Relaxed structures from a DFT study of Cu on Mg's site in MgZn7Se8 (F-43m)

They can include metastable forms and reference structures, such as a clean host or a free molecule. Learned potentials proposed many of the starting structures, and made any amorphous part.

A periodic cell (CuMg3Se32Zn28, charge -1), relaxed in r2SCAN:
64
Lattice="0 11.4043 0 -11.4043 0 0 0 0 11.4043" pbc="T T T"
Cu 0.001 0 0
Zn -8.595 2.807 0.032
Zn -2.804 8.596 0.029
Se -10.01 1.393 1.39
Se -4.266 1.424 1.418
Se -7.162 4.237 1.447
Se -1.417 4.269 1.417
Se -9.979 7.136 1.419
Se -4.229 7.171 1.449
Se -7.132 9.985 1.417
Se -1.385 10.018 1.386
Zn -8.595 0.029 2.807
Zn -11.376 2.807 2.809
Zn -5.701 2.839 2.837
Zn -8.565 5.694 2.834
Zn -2.837 5.7 2.835
Zn -5.702 8.562 2.835
Zn -0.029 8.597 2.805
Zn -2.808 11.374 2.805
Se -7.167 1.457 4.231
Se -9.948 4.234 4.233
Se -1.45 7.17 4.228
Se -4.232 9.951 4.229
Se -1.419 1.423 4.264
Se -4.267 4.274 4.268
Se -7.128 7.129 4.266
Se -9.976 9.981 4.263
Mg -5.698 0.002 5.698
Zn -8.571 2.831 5.703
Zn -2.837 2.837 5.701
Mg -11.399 5.707 5.699
Zn -5.702 5.697 5.701
Zn -8.56 8.561 5.699
Zn -2.836 8.563 5.697
Zn -11.403 11.401 5.695
Se -9.983 1.419 7.134
Se -7.13 4.269 7.127
Se -4.266 7.13 7.125
Se -1.418 9.984 7.13
Se -4.232 1.456 7.167
Se -1.447 4.236 7.161
Se -9.944 7.17 7.17
Se -7.165 9.952 7.164
Zn -2.807 0.028 8.595
Zn -5.708 2.829 8.567
Zn -0.031 2.806 8.594
Zn -8.567 5.691 8.567
Zn -2.835 5.694 8.561
Zn -11.375 8.595 8.596
Zn -5.7 8.562 8.56
Zn -8.595 11.371 8.595
Se -4.234 4.232 9.945
Se -7.17 7.17 9.944
Se -7.136 1.419 9.983
Se -1.389 1.393 10.01
Se -9.982 4.265 9.982
Se -1.42 7.136 9.977
Se -10.01 10.013 10.01
Se -4.263 9.981 9.976
Zn -2.809 2.807 11.374
Mg -5.697 5.706 11.399
Zn 0.001 5.7 11.402
Zn -8.596 8.595 11.375
Zn -5.697 11.401 11.402

A periodic cell (CuMg3Se32Zn28, charge +1, atomic moments summing to 1.5 μB), relaxed in r2SCAN:
64
Lattice="0 11.4043 0 -11.4043 0 0 0 0 11.4043" pbc="T T T"
Zn -2.818 2.822 0.014
Zn -8.583 8.585 0.015
Zn -2.832 8.571 0.008
Cu -0.016 11.386 0.017
Se -10.006 1.396 1.367
Se -4.266 1.42 1.417
Se -7.172 4.227 1.443
Se -1.417 4.285 1.419
Se -9.983 7.135 1.418
Se -7.117 9.985 1.42
Se -1.395 10.008 1.397
Se -4.228 7.172 1.453
Zn -5.707 2.843 2.841
Zn -0.016 2.823 2.823
Zn -8.561 5.687 2.838
Zn -0.008 8.571 2.834
Zn -8.58 11.388 2.823
Zn -2.835 11.392 2.834
Zn -2.855 5.705 2.856
Zn -5.697 8.542 2.856
Se -7.177 1.453 4.214
Se -9.95 4.223 4.217
Se -1.452 7.171 4.229
Se -4.232 9.947 4.231
Se -1.418 1.42 4.267
Se -4.274 4.267 4.273
Se -7.136 7.122 4.271
Se -9.979 9.983 4.268
Zn -11.394 0.006 5.699
Mg -5.699 -0.001 5.699
Zn -8.56 2.839 5.687
Zn -2.842 2.843 5.705
Mg -11.402 5.705 5.699
Zn -5.707 5.693 5.702
Zn -2.854 8.545 5.695
Zn -8.555 8.555 5.704
Se -9.974 1.429 7.122
Se -7.128 4.27 7.121
Se -4.272 7.124 7.13
Se -1.418 9.986 7.117
Se -4.214 1.453 7.177
Se -1.444 4.227 7.17
Se -9.948 7.188 7.18
Se -7.173 9.955 7.172
Zn -8.552 5.708 8.55
Zn -8.571 0.011 8.571
Zn -11.391 2.831 8.572
Zn -5.691 2.844 8.552
Zn -2.841 5.689 8.553
Zn -5.706 8.556 8.553
Zn -0.016 8.582 8.579
Zn -2.822 11.387 8.579
Se -4.215 4.221 9.948
Se -7.181 7.189 9.948
Se -7.121 1.433 9.972
Se -1.362 1.395 10.004
Se -9.968 4.282 9.968
Se -1.419 7.134 9.981
Se -10.008 10.042 10.003
Se -4.268 9.983 9.98
Zn -5.702 0.007 11.394
Zn -8.575 2.829 11.391
Zn -11.394 5.697 11.393
Mg -5.698 5.705 11.403

A periodic cell (CuMg3Se32Zn28, charge +3), relaxed in r2SCAN:
64
Lattice="0 11.4043 0 -11.4043 0 0 0 0 11.4043" pbc="T T T"
Zn -2.825 2.819 0.015
Zn -8.587 8.58 0.015
Zn -2.835 8.571 0.015
Cu -0.012 11.392 0.006
Se -10.016 1.389 1.352
Se -4.272 1.413 1.404
Se -7.181 4.224 1.442
Se -1.421 4.278 1.415
Se -9.992 7.133 1.404
Se -4.231 7.175 1.448
Se -7.127 9.984 1.415
Se -1.379 10.025 1.38
Zn -5.721 2.834 2.837
Zn -0.023 2.816 2.821
Zn -8.572 5.684 2.837
Zn -0.021 8.557 2.83
Zn -8.589 11.381 2.822
Zn -2.847 11.383 2.83
Zn -2.879 5.692 2.853
Zn -5.715 8.527 2.852
Se -7.188 1.45 4.207
Se -9.955 4.217 4.207
Se -1.468 7.166 4.217
Se -4.24 9.937 4.217
Se -1.427 1.416 4.257
Se -4.286 4.258 4.27
Se -7.148 7.119 4.271
Se -9.99 9.98 4.258
Zn -8.567 2.839 5.681
Zn -2.863 2.831 5.709
Zn -5.726 5.68 5.703
Mg -0.012 5.699 5.696
Zn -8.575 8.544 5.708
Zn -2.873 8.533 5.688
Mg -5.706 11.393 5.695
Zn -0.004 11.403 5.698
Se -9.978 1.426 7.115
Se -7.138 4.267 7.122
Se -4.287 7.12 7.127
Se -1.427 9.979 7.114
Se -4.215 1.442 7.183
Se -1.455 4.218 7.17
Se -9.963 7.19 7.183
Se -7.188 9.951 7.169
Zn -5.701 2.833 8.546
Zn -8.569 5.707 8.545
Zn -8.578 0.01 8.571
Zn -11.394 2.827 8.571
Zn -2.864 5.677 8.551
Zn -5.729 8.546 8.551
Zn -0.028 8.581 8.584
Zn -2.823 11.378 8.584
Se -4.222 4.207 9.943
Se -7.196 7.185 9.943
Se -7.13 1.432 9.967
Se -1.355 1.391 10.007
Se -9.972 4.277 9.966
Se -1.431 7.134 9.975
Se -10.014 10.049 10.006
Se -4.271 9.976 9.975
Zn -8.58 2.826 11.391
Mg -5.705 5.699 11.4
Zn -0.006 5.686 11.382
Zn -5.719 11.4 11.383

A periodic cell (CuMg3Se32Zn28, charge +3, atomic moments summing to 1.5 μB), relaxed in r2SCAN with forces of up to 0.11 eV/Å left:
64
Lattice="0 11.4043 0 -11.4043 0 0 0 0 11.4043" pbc="T T T"
Cu -11.38 0.012 0.025
Zn -2.839 2.837 0.02
Zn -8.567 8.565 0.02
Se -1.39 10.022 1.338
Se -9.989 1.414 1.37
Se -4.27 1.425 1.413
Se -7.169 4.231 1.444
Se -1.418 4.286 1.418
Se -9.978 7.133 1.412
Se -7.115 9.982 1.421
Se -4.22 7.18 1.46
Zn -2.834 0.003 2.82
Zn -5.713 2.839 2.842
Zn -0.015 2.835 2.822
Zn -8.564 5.685 2.839
Zn -11.398 8.575 2.815
Zn -8.569 11.389 2.821
Zn -2.862 5.691 2.859
Zn -5.709 8.535 2.86
Se -7.173 1.455 4.214
Se -9.947 4.227 4.216
Se -1.454 7.194 4.207
Se -4.21 9.944 4.212
Se -1.412 1.426 4.258
Se -4.273 4.264 4.277
Se -7.138 7.124 4.275
Se -9.974 9.989 4.258
Zn -8.555 2.843 5.679
Zn -2.841 2.838 5.711
Zn -5.711 5.69 5.699
Mg -0.003 5.707 5.695
Zn -2.861 8.538 5.706
Zn -8.561 8.557 5.709
Zn -11.401 11.402 5.693
Mg -5.695 11.399 5.695
Se -9.97 1.433 7.127
Se -7.127 4.274 7.121
Se -4.275 7.123 7.136
Se -1.414 9.99 7.124
Se -4.208 1.452 7.18
Se -1.433 4.217 7.184
Se -9.949 7.194 7.18
Se -7.184 9.966 7.183
Zn -5.692 2.844 8.541
Zn -8.556 5.708 8.541
Zn -8.585 0.011 8.587
Zn -11.391 2.815 8.592
Zn -2.848 5.677 8.552
Zn -5.722 8.55 8.55
Zn -0.017 8.575 8.58
Zn -2.829 11.385 8.581
Se -4.22 4.222 9.944
Se -7.18 7.183 9.944
Se -7.115 1.431 9.977
Se -1.388 1.384 10.05
Se -9.968 4.286 9.976
Se -1.42 7.132 9.975
Se -10.01 10.014 10.041
Se -4.269 9.979 9.975
Zn -8.563 2.839 11.385
Mg -5.698 5.704 11.399
Zn -0.004 5.698 11.397
Zn -2.845 8.554 11.394
Zn -5.702 11.394 11.398

A periodic cell (CuMg3Se32Zn28, atomic moments summing to 0.8 μB), relaxed in r2SCAN with forces of up to 0.12 eV/Å left:
64
Lattice="0 11.4043 0 -11.4043 0 0 0 0 11.4043" pbc="T T T"
Zn -2.824 8.576 0.015
Se -10.011 1.391 1.352
Se -4.273 1.423 1.417
Se -7.172 4.225 1.446
Se -1.424 4.28 1.417
Se -9.977 7.125 1.419
Se -7.118 9.975 1.421
Se -1.393 10.008 1.399
Se -4.226 7.167 1.456
Zn -5.707 2.836 2.837
Zn -0.016 2.812 2.807
Zn -8.565 5.685 2.835
Zn -0.015 8.573 2.814
Zn -8.589 11.388 2.806
Zn -2.831 11.382 2.813
Zn -2.851 5.696 2.852
Zn -5.699 8.539 2.852
Se -7.185 1.448 4.213
Se -9.954 4.213 4.215
Se -1.452 7.169 4.227
Se -4.23 9.942 4.23
Se -1.422 1.413 4.265
Se -4.277 4.263 4.273
Se -7.135 7.116 4.271
Se -9.98 9.975 4.266
Zn -8.57 2.829 5.696
Zn -2.84 2.837 5.703
Mg -11.4 5.703 5.696
Zn -5.707 5.688 5.703
Zn -2.848 8.545 5.701
Zn -8.557 8.552 5.703
Zn -11.399 11.399 5.699
Mg -5.699 11.402 5.695
Se -9.981 1.421 7.131
Se -7.131 4.261 7.12
Se -4.271 7.12 7.129
Se -1.419 9.984 7.133
Se -4.218 1.446 7.176
Se -1.444 4.23 7.162
Se -9.951 7.182 7.183
Se -7.166 9.95 7.166
Zn -2.81 0.006 8.602
Zn -5.699 2.833 8.556
Zn -0.008 2.824 8.584
Zn -8.555 5.694 8.554
Zn -2.84 5.684 8.556
Zn -5.703 8.549 8.556
Zn -11.398 8.593 8.601
Zn -8.576 11.391 8.581
Se -4.241 4.236 9.942
Se -7.165 7.162 9.943
Se -7.124 1.42 9.976
Se -1.39 1.437 10.035
Se -9.977 4.276 9.972
Se -1.419 7.131 9.98
Se -9.964 10.011 10.035
Se -4.266 9.978 9.978
Zn -8.575 2.829 11.391
Zn -2.842 2.838 11.399
Zn -11.398 5.696 11.399
Mg -5.699 5.702 11.4
Zn -8.564 8.561 11.402
Zn -5.697 11.4 11.4
Cu -0.009 11.392 11.39

A periodic cell (CuMg3Se32Zn28, charge +2, atomic moments summing to 0.8 μB), relaxed in r2SCAN:
64
Lattice="0 11.4043 0 -11.4043 0 0 0 0 11.4043" pbc="T T T"
Zn -2.821 2.822 0.013
Mg -5.699 5.704 -0.001
Zn -8.582 8.583 0.014
Zn -2.832 8.569 0.011
Cu -0.012 11.391 0.017
Se -10.008 1.396 1.36
Se -4.265 1.422 1.416
Se -7.173 4.225 1.443
Se -1.416 4.286 1.419
Se -9.98 7.136 1.417
Se -7.114 9.985 1.42
Se -1.384 10.02 1.392
Se -4.224 7.175 1.456
Zn -5.713 2.839 2.839
Zn -0.019 2.821 2.818
Zn -8.562 5.684 2.836
Zn -0.013 8.567 2.829
Zn -8.583 11.384 2.817
Zn -2.837 11.39 2.83
Zn -2.86 5.704 2.858
Zn -5.696 8.538 2.857
Se -7.18 1.451 4.21
Se -9.949 4.22 4.212
Se -1.45 7.173 4.228
Se -4.228 9.948 4.23
Se -1.415 1.42 4.266
Se -4.275 4.265 4.275
Se -7.136 7.123 4.273
Se -9.979 9.984 4.266
Zn -11.394 0.005 5.699
Zn -8.56 2.838 5.683
Zn -2.845 2.84 5.707
Mg -11.403 5.703 5.699
Zn -5.712 5.688 5.702
Zn -2.858 8.54 5.691
Zn -8.558 8.553 5.706
Mg -5.699 11.402 5.698
Se -9.971 1.432 7.123
Se -7.128 4.271 7.121
Se -4.273 7.126 7.133
Se -1.416 9.987 7.12
Se -4.208 1.453 7.182
Se -1.442 4.226 7.173
Se -9.948 7.194 7.185
Se -7.175 9.958 7.175
Zn -5.688 2.847 8.547
Zn -8.552 5.712 8.547
Zn -8.575 0.011 8.574
Zn -11.392 2.828 8.574
Zn -2.845 5.686 8.553
Zn -5.713 8.553 8.553
Zn -0.017 8.583 8.582
Zn -2.82 11.386 8.582
Se -4.213 4.222 9.949
Se -7.181 7.19 9.95
Se -7.119 1.437 9.968
Se -1.354 1.396 10.015
Se -9.964 4.282 9.966
Se -1.416 7.137 9.984
Se -10.007 10.05 10.014
Se -4.263 9.985 9.983
Zn -5.707 0.007 11.391
Zn -8.575 2.827 11.387
Zn -11.392 5.692 11.39

A periodic cell (CuMg3Se32Zn28, charge +2, atomic moments summing to 2.3 μB), relaxed in r2SCAN:
64
Lattice="0 11.4043 0 -11.4043 0 0 0 0 11.4043" pbc="T T T"
Zn -2.83 2.831 0.02
Zn -8.573 8.573 0.021
Zn -2.848 8.552 -0.001
Cu -0.003 11.399 0.036
Se -9.988 1.416 1.345
Se -4.269 1.421 1.413
Se -7.165 4.233 1.445
Se -1.418 4.284 1.417
Se -9.981 7.131 1.415
Se -7.118 9.984 1.419
Se -1.405 9.999 1.357
Se -4.229 7.17 1.463
Zn -5.707 2.838 2.843
Zn -0.012 2.826 2.816
Zn -8.563 5.687 2.841
Zn -0.009 8.569 2.82
Zn -8.578 11.391 2.815
Zn -2.835 11.394 2.822
Zn -2.859 5.686 2.859
Zn -5.713 8.539 2.859
Se -7.178 1.449 4.209
Se -9.95 4.221 4.212
Se -1.455 7.179 4.218
Se -4.221 9.944 4.219
Se -1.418 1.423 4.261
Se -4.277 4.264 4.275
Se -7.138 7.121 4.273
Se -9.977 9.981 4.26
Mg -5.698 0 5.697
Zn -8.548 2.849 5.68
Zn -2.843 2.845 5.711
Mg -11.401 5.704 5.697
Zn -5.701 5.699 5.702
Zn -2.86 8.539 5.702
Zn -8.555 8.555 5.711
Zn -0.004 11.396 5.693
Se -9.969 1.435 7.118
Se -7.122 4.277 7.12
Se -4.274 7.126 7.136
Se -1.419 9.985 7.123
Se -4.21 1.451 7.179
Se -1.438 4.224 7.18
Se -9.95 7.192 7.182
Se -7.178 9.963 7.182
Zn -5.691 2.848 8.544
Zn -8.551 5.708 8.545
Zn -8.582 0.01 8.582
Zn -11.393 2.821 8.583
Zn -2.844 5.691 8.555
Zn -5.709 8.555 8.555
Zn -0.011 8.584 8.586
Zn -2.82 11.393 8.587
Se -4.214 4.223 9.944
Se -7.18 7.189 9.945
Se -7.109 1.432 9.974
Se -1.372 1.397 10.035
Se -9.969 4.292 9.973
Se -1.421 7.136 9.977
Se -10.006 10.031 10.033
Se -4.265 9.98 9.977
Zn -8.559 2.843 11.381
Mg -5.699 5.703 11.398
Zn -0.007 5.703 11.397
Zn -5.696 11.393 11.397

A periodic cell (CuMg7Se64Zn56, charge -1), relaxed in r2SCAN:
128
Lattice="-11.4043 0 11.4043 0 11.4043 11.4043 -11.4043 11.4043 0" pbc="T T T"
Cu -0.002 0.001 0.002
Se -4.277 4.278 4.277
Se -7.128 7.129 4.277
Se -9.98 9.981 4.268
Se -12.83 12.829 4.269
Zn -5.703 5.706 5.703
Zn -8.562 8.565 5.694
Zn -11.405 11.406 5.687
Zn -14.249 14.251 5.695
Se -7.129 4.277 7.129
Se -4.277 7.129 7.129
Se -12.833 9.977 7.127
Se -9.977 12.832 7.126
Se -9.944 7.158 7.158
Se -7.158 9.945 7.159
Se -15.652 12.865 7.159
Se -12.865 15.651 7.16
Zn -11.406 8.552 8.55
Zn -8.549 11.409 8.549
Zn -8.562 5.697 8.562
Zn -5.694 8.564 8.562
Zn -14.26 11.406 8.551
Zn -17.117 14.251 8.562
Zn -11.403 14.262 8.551
Zn -14.248 17.119 8.561
Se -7.157 7.158 9.946
Se -9.944 9.945 9.944
Se -12.863 12.864 9.947
Se -15.65 15.65 9.944
Se -9.979 4.267 9.981
Se -12.831 7.126 9.979
Se -15.683 9.978 9.978
Se -4.267 9.98 9.981
Se -18.542 12.83 9.981
Se -7.125 12.832 9.978
Se -9.977 15.684 9.978
Se -12.829 18.542 9.981
Zn -11.405 5.688 11.405
Zn -14.26 8.552 11.404
Zn -8.55 8.551 11.406
Zn -17.124 11.407 11.406
Mg -11.404 11.403 11.405
Zn -5.687 11.406 11.405
Zn -20.004 14.212 11.441
Zn -14.259 14.261 11.407
Zn -8.55 14.262 11.403
Mg -17.106 17.105 11.415
Zn -11.406 17.125 11.406
Zn -14.212 20.005 11.44
Se -12.83 4.267 12.831
Se -9.978 7.126 12.832
Se -18.543 9.98 12.83
Se -7.127 9.977 12.833
Se -21.424 12.791 12.791
Se -15.683 12.832 12.833
Se -4.269 12.83 12.83
Se -12.833 15.683 12.834
Se -9.98 18.542 12.83
Se -12.793 21.422 12.794
Se -15.652 7.159 12.865
Se -12.865 9.945 12.865
Se -9.946 12.864 12.864
Se -18.574 15.64 12.861
Se -7.159 15.651 12.866
Se -15.642 18.573 12.861
Zn -14.249 5.697 14.249
Zn -17.117 8.564 14.248
Zn -20.004 11.443 14.211
Zn -22.776 14.212 14.211
Zn -5.695 14.251 14.249
Zn -8.561 17.119 14.248
Zn -11.44 20.005 14.212
Zn -14.212 22.778 14.211
Zn -11.404 8.552 14.26
Zn -14.26 11.409 14.26
Zn -8.55 11.406 14.26
Zn -17.117 14.262 14.261
Zn -11.407 14.261 14.259
Zn -19.955 17.1 14.259
Zn -14.26 17.119 14.261
Zn -17.098 19.956 14.259
Se -18.572 12.86 15.642
Se -21.352 15.64 15.64
Se -12.86 18.572 15.643
Se -15.64 21.352 15.64
Se -12.864 7.158 15.653
Se -15.65 9.944 15.651
Se -9.977 9.978 15.684
Se -12.832 12.832 15.685
Se -7.158 12.865 15.652
Se -15.681 15.681 15.683
Se -9.943 15.65 15.651
Se -18.532 18.532 15.682
Zn -14.248 8.564 17.117
Mg -17.106 11.414 17.107
Zn -11.406 11.407 17.125
Zn -19.953 14.261 17.098
Zn -14.26 14.261 17.117
Zn -8.561 14.25 17.116
Mg -22.798 17.105 17.107
Zn -17.107 17.109 17.108
Mg -11.414 17.105 17.107
Zn -19.956 19.957 17.116
Zn -14.259 19.956 17.098
Mg -17.106 22.798 17.107
Se -12.829 9.979 18.544
Se -9.979 12.829 18.543
Se -18.532 15.681 18.533
Se -15.681 18.532 18.533
Se -15.641 12.86 18.573
Se -12.86 15.64 18.575
Se -21.353 18.572 18.572
Se -18.573 21.352 18.574
Zn -14.21 11.443 20.004
Zn -11.44 14.212 20.005
Zn -17.097 14.261 19.954
Zn -19.954 17.119 19.955
Zn -14.259 17.1 19.955
Zn -22.774 20.004 20.003
Zn -17.116 19.957 19.956
Zn -20.003 22.776 20.003
Se -12.79 12.791 21.425
Se -15.639 15.64 21.353
Se -18.572 18.572 21.354
Se -21.421 21.422 21.422
Zn -14.21 14.212 22.775
Mg -17.106 17.105 22.799
Zn -20.003 20.004 22.774

A periodic cell (CuMg7Se64Zn56, atomic moments summing to 0.8 μB), relaxed in r2SCAN:
128
Lattice="-11.4043 0 11.4043 0 11.4043 11.4043 -11.4043 11.4043 0" pbc="T T T"
Cu -0.005 0.006 0.005
Zn -8.581 8.575 0.016
Zn -2.804 0.009 2.793
Zn -5.696 2.843 2.853
Zn -8.547 5.692 2.858
Se -12.818 12.827 4.249
Se -4.27 4.27 4.27
Se -7.125 7.125 4.275
Se -9.977 9.982 4.26
Zn -8.556 2.845 5.714
Zn -2.845 2.844 5.684
Zn -5.7 5.701 5.7
Zn -8.561 8.559 5.692
Zn -11.406 11.404 5.686
Se -7.128 4.271 7.13
Se -4.276 7.125 7.126
Se -12.833 9.98 7.12
Se -9.984 12.829 7.119
Se -15.647 12.856 7.148
Se -12.861 15.637 7.146
Se -9.951 7.161 7.156
Se -7.167 9.946 7.157
Zn -5.705 2.841 8.547
Zn -2.852 5.691 8.541
Zn -11.408 8.557 8.547
Zn -14.255 11.407 8.547
Zn -8.558 11.41 8.55
Zn -11.406 14.257 8.549
Zn -8.615 0.017 8.613
Zn -11.432 2.839 8.596
Zn -8.561 5.705 8.553
Zn -17.122 8.565 8.557
Zn -5.707 8.558 8.553
Zn -0.017 8.581 8.584
Se -7.166 7.159 9.948
Se -9.948 9.945 9.944
Se -12.863 12.861 9.942
Se -15.651 15.637 9.939
Se -9.986 4.277 9.983
Se -12.835 7.131 9.973
Se -15.68 9.978 9.974
Se -4.278 9.98 9.977
Se -18.545 12.829 9.99
Se -7.131 12.834 9.977
Se -9.978 15.679 9.975
Se -12.837 18.513 9.971
Zn -14.23 2.849 11.382
Zn -8.585 2.845 11.427
Zn -11.407 5.711 11.404
Zn -14.258 8.556 11.403
Zn -8.556 8.558 11.407
Zn -2.826 8.575 11.393
Zn -17.107 11.404 11.404
Mg -11.405 11.404 11.406
Zn -5.705 11.407 11.403
Zn -14.253 14.256 11.403
Zn -8.555 14.259 11.407
Mg -17.103 17.106 11.404
Zn -11.404 17.106 11.404
Mg -5.708 17.11 11.403
Se -12.827 4.276 12.823
Se -9.981 7.132 12.837
Se -18.533 9.979 12.832
Se -7.132 9.982 12.838
Se -21.416 12.8 12.787
Se -15.681 12.831 12.833
Se -4.264 12.83 12.816
Se -12.832 15.68 12.836
Se -9.972 18.515 12.837
Se -12.773 21.383 12.772
Se -15.645 7.156 12.861
Se -12.864 9.944 12.866
Se -9.945 12.864 12.867
Se -18.574 15.65 12.869
Se -7.153 15.639 12.867
Se -15.636 18.586 12.856
Zn -11.383 2.838 14.209
Zn -19.99 11.435 14.211
Zn -11.397 19.976 14.226
Zn -14.248 5.705 14.253
Zn -8.555 5.711 14.266
Zn -17.103 8.556 14.252
Zn -11.406 8.559 14.265
Zn -5.699 8.563 14.257
Zn -14.253 11.409 14.26
Zn -8.557 11.411 14.265
Zn -17.111 14.26 14.262
Zn -11.404 14.257 14.261
Zn -14.255 17.12 14.257
Se -15.644 9.943 15.649
Se -18.577 12.86 15.639
Se -21.358 15.644 15.637
Se -12.857 18.582 15.637
Se -15.622 21.368 15.619
Se -12.859 7.156 15.653
Se -9.983 9.985 15.692
Se -12.831 12.834 15.69
Se -7.157 12.858 15.657
Se -9.942 15.64 15.658
Se -15.68 15.691 15.686
Se -18.538 18.555 15.694
Zn -14.249 8.558 17.111
Zn -8.566 8.571 17.128
Mg -17.105 11.41 17.107
Zn -11.411 11.41 17.123
Zn -19.964 14.259 17.095
Zn -14.26 14.263 17.119
Mg -22.8 17.11 17.111
Zn -17.114 17.116 17.108
Mg -11.41 17.106 17.104
Zn -14.256 19.967 17.094
Mg -17.109 22.796 17.109
Se -12.838 9.983 18.544
Se -18.543 15.691 18.534
Se -15.691 18.552 18.529
Se -9.993 12.834 18.553
Se -15.64 12.86 18.581
Se -12.863 15.648 18.578
Se -21.366 18.586 18.585
Se -18.599 21.374 18.601
Zn -14.264 17.115 19.95
Zn -14.223 11.437 20.004
Zn -17.107 14.264 19.951
Zn -19.964 17.123 19.959
Se -15.646 15.65 21.348
Se -12.799 12.806 21.425
Se -18.582 18.584 21.36
Se -21.446 21.387 21.449

A periodic cell (CuMg3Se32Zn28, charge -1), relaxed in HSE06:
64
Lattice="0 11.4043 0 -11.4043 0 0 0 0 11.4043" pbc="T T T"
Cu 0 0 0
Zn -8.589 2.811 0.032
Zn -2.809 8.591 0.028
Se -10.005 1.396 1.397
Se -4.268 1.428 1.423
Se -7.155 4.247 1.443
Se -1.426 4.273 1.424
Se -9.972 7.133 1.422
Se -4.239 7.163 1.446
Se -7.129 9.974 1.423
Se -1.39 10.01 1.389
Zn -8.589 0.027 2.811
Zn -11.375 2.812 2.812
Zn -5.703 2.847 2.844
Zn -8.555 5.698 2.845
Zn -2.846 5.702 2.846
Zn -5.701 8.553 2.847
Zn -0.029 8.591 2.809
Zn -2.811 11.37 2.809
Se -7.159 1.45 4.24
Se -9.951 4.243 4.24
Se -1.446 7.164 4.239
Se -4.24 9.954 4.239
Se -1.425 1.427 4.268
Se -4.273 4.276 4.272
Se -7.124 7.127 4.274
Se -9.972 9.977 4.268
Mg -5.697 0.001 5.696
Zn -8.558 2.844 5.701
Zn -2.845 2.847 5.703
Mg -11.399 5.706 5.697
Zn -5.702 5.698 5.701
Zn -8.554 8.555 5.702
Zn -2.848 8.554 5.699
Zn 0.001 11.401 5.7
Se -9.973 1.425 7.131
Se -7.126 4.276 7.126
Se -4.275 7.127 7.123
Se -1.425 9.974 7.127
Se -4.24 1.45 7.158
Se -1.444 4.247 7.155
Se -9.951 7.161 7.157
Se -7.154 9.956 7.154
Zn -2.812 0.026 8.588
Zn -5.702 2.843 8.557
Zn -0.031 2.81 8.589
Zn -8.557 5.7 8.557
Zn -2.846 5.698 8.553
Zn -11.373 8.589 8.589
Zn -5.702 8.555 8.553
Zn -8.59 11.366 8.589
Se -4.241 4.243 9.949
Se -7.132 1.426 9.972
Se -1.396 1.395 10.004
Se -9.973 4.27 9.973
Se -1.424 7.133 9.971
Se -7.157 7.16 9.95
Se -10.008 10.006 10.006
Se -4.268 9.977 9.972
Zn -2.814 2.812 11.372
Mg -5.696 5.706 11.398
Zn 0.001 5.701 11.402
Zn -8.59 8.588 11.371
Zn -5.701 11.401 11.402

A periodic cell (CuMg3Se32Zn28, net moment 1 μB), relaxed in HSE06:
64
Lattice="0 11.4043 0 -11.4043 0 0 0 0 11.4043" pbc="T T T"
Zn -2.83 8.569 0.012
Se -10.008 1.391 1.303
Se -4.278 1.426 1.414
Se -7.171 4.229 1.437
Se -1.425 4.282 1.41
Se -9.974 7.123 1.415
Se -4.242 7.158 1.444
Se -7.118 9.974 1.411
Se -1.397 10.005 1.384
Zn -5.71 2.842 2.836
Zn -0.021 2.805 2.783
Zn -8.559 5.689 2.836
Zn -2.85 5.703 2.849
Zn -0.021 8.569 2.805
Zn -8.595 11.377 2.783
Zn -2.832 11.382 2.806
Zn -5.695 8.549 2.85
Se -7.196 1.442 4.198
Se -9.96 4.206 4.201
Se -1.446 7.164 4.236
Se -4.236 9.956 4.237
Se -1.424 1.416 4.254
Se -4.276 4.27 4.264
Se -7.131 7.122 4.262
Se -9.985 9.974 4.255
Zn -11.397 0.002 5.692
Mg -5.704 0.015 5.686
Zn -8.57 2.831 5.69
Zn -2.84 2.847 5.691
Mg -11.386 5.701 5.688
Zn -5.7 5.7 5.69
Zn -8.551 8.559 5.691
Zn -2.841 8.559 5.704
Se -9.982 1.42 7.132
Se -1.443 4.243 7.148
Se -7.13 4.269 7.1
Se -4.269 7.13 7.118
Se -1.41 9.99 7.137
Se -4.218 1.45 7.17
Se -9.949 7.184 7.172
Se -7.16 9.958 7.151
Zn -5.7 2.851 8.538
Zn -8.546 5.701 8.536
Zn -2.842 5.702 8.542
Zn -5.698 8.557 8.541
Zn -2.806 0.011 8.6
Zn -0.007 2.837 8.57
Zn -11.39 8.595 8.601
Zn -8.565 11.395 8.572
Se -4.244 4.246 9.932
Se -7.156 7.16 9.932
Se -7.113 1.419 9.964
Se -1.386 1.45 10.037
Se -9.98 4.288 9.961
Se -1.421 7.136 9.97
Se -9.95 10.015 10.038
Se -4.264 9.977 9.969
Zn -8.558 2.843 11.358
Zn -2.858 2.851 11.4
Zn -11.401 5.706 11.392
Mg -5.704 5.699 11.391
Zn -8.55 8.544 11.402
Zn -5.694 11.4 11.393
Cu -0.003 11.399 11.361
